DFT results

DFT-PBEsol run on orthorhombic CdHgZnTe3 (Imm2), +3% biaxial strain in the (001) plane, other dimensions held finished: energy relative to the unstrained cell = 15.42 meV/atom, mean in-plane stress, positive in tension = 2.497 GPa